{"compound": "monoclinic SrPb2O2Cl2", "space_group": "C2/m", "system": "neutral vacancy on the Sr sublattice, 28-atom cell", "method": "r2SCAN+rVV10", "largest displacement of a host atom [Å]": 0.387}